Within HSE, the (001) surface of Cs2Al2O(PO4)2 (P-1) (ending in O over Cs, from the bulk band edges) is found to have a CBM depth below vacuum of 0.77 eV.
Within HSE, the (001) surface of BaUO4 (Pbcm) (ending in half a plane of BaO over O, from the bulk band edges) is found to have a CBM depth below vacuum of 1.35 eV.
a Ba₄Ir₂O₉(011̄2) slab (P3̄m1) (outermost layer a half-occupied layer of O, subsurface Ir, 2 O and BaO) was studied in r²SCAN, where its out-of-plane displacement of outer oxygen atoms (positive away from the slab centre) equals -0.42 Å.
Within r2SCAN with HSE06 band edges, a V_Lu center in LuGG garnet is found to have a (−2/−3) level relative to the valence band maximum of 2.20 eV and a (−2/−3) level's depth below the conduction band minimum of 3.01 eV.
Within r2SCAN+rVV10 with HSE06 band edges, a Nb_Hf center in Hf₂S₆Ti (C2/m) is found to have a spectral width of the emission at T = 300 K (h⁺ capture, initial q = 0) of 0.33 eV.
W on In's site in InGaZnO4 (P2/m) (an ordered alloy) was studied in HSE (remark: W_In(+3) may not be converged; shallow levels aren't counted), where its upper limit of the stable charge-state range equals 3 e.
Within r2SCAN+U, a (010) slab of johannsenite (CaMnO₆Si₂) (outermost layer 2 O, subsurface Ca) is found to have an energy separation of unfilled surface states below the conduction-band bottom of 0.52 eV and a direction-averaged surface stress (tensile positive) of 1.5 N/m.
A V_Zn center in GaNOZn (Pca2₁) was studied in r2SCAN with HSE06 band edges, where its (−1/−2) level relative to the valence band maximum equals 1.93 eV and its (−1/−2) level's depth below the conduction band minimum equals 0.75 eV.
Ruᵢ migration in monoclinic zirconium oxide (singly positive, unpaired electrons: 1) was studied in RPA+ on r2SCAN's orbitals (remark: this method missed its lab check), where its migration barrier in the (1 0 0) plane equals 3.05 eV.
a Ba₄In₆O₁₃(100) slab (Iba2) (outermost layer a half-occupied layer of O, subsurface O) was studied in r²SCAN, where its calculated Eg,surf equals 0.88 eV.
Within HSE, Te on F's site in Sr2TeF2 (I4/mmm) is found to have a (+1/0) level relative to the valence band maximum of 0.57 eV, a (+1/0) level's depth below the conduction band minimum of 2.55 eV, a (0/−1) level relative to the valence band maximum of 0.70 eV and a (0/−1) level's depth below the conduction band minimum of 2.42 eV.
Within r2SCAN with HSE06 band edges, a V_O center in calcium monoaluminate (P2₁/m) (site 2e at 0.64 0.25 0.07) (remark: further charges may be stable) is found to have a (+2/+1) level relative to the valence band maximum of 3.59 eV, a (+2/+1) level's depth below the conduction band minimum of 3.29 eV, a (+1/0) level relative to the valence band maximum of 4.21 eV and a (+1/0) level's depth below the conduction band minimum of 2.67 eV.